Simulation summary

Calculations on a bilayer of H-MoSTe (Te-Mo-S from the bottom) on MoSe2 in AbA CbC stacking (sites lettered from the bottom, anions in capitals, strained to a common lattice) with optB86b-vdW (remark: not checked against measurements; sensitive to the choice of valence shells) yield an energy measured from that of the AbA BaB registry of 37.37 meV per unit cell and a vertical separation between the closest atomic planes of neighboring layers of 3.520 Å.

With RPBE + Boltzmann transport, we obtain for hcp ruthenium a ρph along the a axis at 373 K of 9.95 uOhm cm, an electron-phonon resistivity at 373 K along [001] of 7.67 uOhm cm and a directionally averaged electron-phonon resistivity at 373 K of 9.05 uOhm cm.

With PBEsol on r2SCAN geometries, we obtain for one impact of a neutral 8 eV He atom on pristine tungsten (100) surface (incident along the normal, on a line that passes 0.46 Å from W at the top and 1.80 Å from W 1.5 Å below the top, slab at 0 K, at the moment of the greatest force on the projectile) (remark: not checked against measurements; one trajectory, not a mean) a potential energy with respect to the substrate at rest and the projectile at infinite separation of 6.84 eV.

Calculations on the transition state of the gas-phase ligand exchange Cu(dmap)2 + BH3 → CuH(dmap) + BH2OCH(CH2N(CH3)2)(CH3) (doublet path, step 2 of 2; dmap: 1-dimethylamino-2-propoxide) with ωB97X-D3(BJ) yield a scissile Cu–O bond distance of 2.07 Å, a Cu-O MBO (bond broken on reaction) of 0.31, a scissile B–H bond distance of 1.85 Å, a B-H MBO (bond broken on reaction) of 0.26, a Cu–H separation for the bond created by the reaction of 1.57 Å and a Mayer bond order of the Cu–H bond formed in the reaction of 0.71.

Calculations on Pca2₁ HfO2 with 6.25% Al on cation sites, compensated by vacancies on 1.56% of O sites (on a (111) polar-phase template at -1% epitaxial strain, in its own energetically favored orientation, one Hf30Al2O63 quasirandom configuration) with DFT (r2SCAN) (remark: not checked against measurements) yield a relative energy (polar Pca2_1 film = 0) of 0.0 meV per formula unit.

With RPBE//r2SCAN+rVV10, we obtain for the reaction O-H* + SiMe2(NMe2)2 → O-SiMe2(NMe2)* + HNMe2 (first ligand exchange) on silanol-terminated SiO2(101) in the α-cristobalite structure, αOH = 4.9 OH/nm² (single silanols only) (cell cross-section 1.63 nm² parallel to the surface) (remark: not checked against measurements; the by-product is still bonded) an energy of reaction from isolated reactants to adsorbed products, before any product desorbs of 0.89 eV.

With rev-vdW-DF2, we obtain for ligand dissociation (Al(CH3CH(CH2)CH3)3F* → Al(CH3CH(CH2)CH3)2F* + CH3CH(CH2)CH3*) on the Al/Ir termination of IrAl(110) (remark: this method missed its lab check; a bond is so stretched that an adsorbate may be little more than its pieces; the barrier may be far too high, as the path may not begin at the reactant's lowest pose; the path may not begin at the reactant's pose) an Ea from the adsorbed reactant of 0.76 eV.

With r2SCAN+rVV10, we obtain for an N atom (bonded to 3 F, and to Al of the surface) of intact adsorbed NF3 on clean α-Al2O3(0001) (coverage = 0.73/nm2) (remark: at best metastable, as a reacted form is lower) a length of the N–F bond of 1.36 Å, a N(adsorbate)-Al(surface) bond distance of 2.15 Å and a vertical offset Δz from the highest non-H atom of the pre-adsorption surface of 2.3 Å.